Compound	System	Theory	Remark	Adsorbate-induced shift in the spin moment of the FM slab [μB per molecule]
clean Ni(111) single-crystal surface	ordered monolayer of the alkyne C14H26 (R-C≡CH → RCC* + ½ H2, R = dodecyl), packing density 3.85 molecules/nm², 1 per supercell	r²SCAN+rVV10 on rev-vdW-DF2 geometries	not checked against measurements; uncertain by about 0.2 μB	-1.1